r2SCAN meta-GGA predicts that B on the Si sublattice at the Σ5 (310)[001] symmetric tilt GB of CoSi2 with the fluorite structure (most stable site, solute coverage of 1 atom per 0.89 nm²) has a shortest B-Co distance from the solute of 1.96 Å, a shortest B-Si distance from the solute of 2.09 Å, a Bader charge of the B solute of -0.75 e and a Voronoi volume of the B solute of 13.0 Å³.